Hg2 In4 Sn3 (I4/mmm), (107) surface; r²SCAN; γ_surf: 0.27 J m⁻²
O3 Pd1 Zn1 (R3c), (11-20) surface; r²SCAN+rVV10; γ_surf: 1.96 J m⁻²
Br2 Ni1 Pt1 S2 (P-3m1), (0001) surface; r²SCAN+rVV10; γ_surf: 0.15 J m⁻²
Al3 Ge1 Mn2 (C2), (001) surface; r²SCAN; γ_surf: 1.01 J m⁻²
Ag2 Sn2 Te3 (P21/c), (010) surface; r²SCAN+rVV10; γ_surf: 0.39 J m⁻²
rock-salt GeTe, (311) surface; r²SCAN (remark: perhaps lowered by a distortion); γ_surf: 0.24 J m⁻²
Se4 Te2 (P-1), (010) surface; r²SCAN+rVV10; γ_surf: 0.19 J m⁻²
ordered Cd0.5Zn0.5S (I-42d), (110) surface; r²SCAN+rVV10; γ_surf: 0.63 J m⁻²
ZnRh2O4 spinel, (111) surface; r²SCAN (remark: may be polar); γ_surf: 1.82 J m⁻²
O1 Sn1 (P31c), (10-11) surface; r²SCAN+rVV10; γ_surf: 0.56 J m⁻²
AgTaSi2O7 (P4bm), (001) surface; r²SCAN (remark: may be polar); γ_surf: 0.68 J m⁻²
V1 W1 (Cmmm), (101) surface; PBEsol; γ_surf: 3.54 J m⁻²
Ba4 Ca1 O12 Sb3 (Im-3m), (210) surface; r²SCAN; γ_surf: 0.77 J m⁻²
Sr3Mg2CdZn3Sb6 (P31m), (0001) surface; r²SCAN; γ_surf: 0.38 J m⁻²
rock-salt MnSe, (100) surface; r²SCAN+U; γ_surf: 0.38 J m⁻²
Mo1 S2 Se2 W1 (P-6m2), (0001) surface; r²SCAN+rVV10; γ_surf: 0.18 J m⁻²